{"formula": "Ga2B3P5", "sg": "Imm2", "case": "+2.4% uniaxial strain along [001], other dimensions held", "xc": "r2SCAN meta-GGA", "electron effective mass m* [m0]": 0.33}
{"formula": "O9 Pb3 Ti2 Zr1", "sg": "P4mm", "case": "+2.25% equibiaxial strain in (001), other strain components zero", "xc": "PBE+U", "electron effective mass m* [m0]": 0.65}
{"formula": "La2TaSbO8", "sg": "Cm", "case": "-1% biaxial strain in the (010) plane", "xc": "DFT (PBEsol)", "electron effective mass m* [m0]": 1.53}
{"formula": "La2 Lu1 O6 Y1", "sg": "Pm", "case": "under uniaxial strain of -3% in the [100] direction", "xc": "DFT (PBE)", "electron effective mass m* [m0]": 1.36}
{"formula": "Hf1 Pt1 S4", "sg": "P2/m", "xc": "DFT-LDA", "electron effective mass m* [m0]": 0.43}
{"formula": "Al5B2As7", "sg": "R3m", "xc": "r2SCAN meta-GGA", "electron effective mass m* [m0]": 0.12}
{"formula": "HfGeSi2O8", "sg": "P2221", "xc": "DFT (PBE)", "electron effective mass m* [m0]": 0.44}
{"formula": "pyrophanite (MnTiO₃)", "sg": "R3̄", "xc": "DFT (PBEsol)", "electron effective mass m* [m0]": 2.25}
{"formula": "Al1 As3 Ga1 In1", "sg": "Cm", "xc": "DFT (PBE)", "electron effective mass m* [m0]": 0.05}
{"formula": "Ge3 Si7", "sg": "I4̄m2", "xc": "r2SCAN meta-GGA", "electron effective mass m* [m0]": 0.28}
{"formula": "Sb2 Se1 Te2", "case": "freestanding sheet", "xc": "PW91", "electron effective mass m* [m0]": 0.10}
{"formula": "SnPtS4", "sg": "C2/m", "xc": "DFT-LDA", "electron effective mass m* [m0]": 0.42}